Simulation summary

r²SCAN run on In7P5As2 (C2), C2 order with 43% unlike pairs finished: energy relative to the C2 ordering with 48% unlike pairs = -0.128 meV per atom